Calculated properties

## aqueous [TeF2(OH)2] complex, singlet, see-saw structure
B3LYP-D4/C-PCM with no outer waters results
d_min(Te–F): 2.007 Å
longest Te–F bond: 2.041 Å
Te–O(hydroxide) bond distance: 1.951 Å